First-principles data

Crystal; Symmetry; Functional; Mean density of states in a window of roughly ±0.2 eV centred on EF [states/eV per atom]
PdAu2; R-3m; AM05; 0.439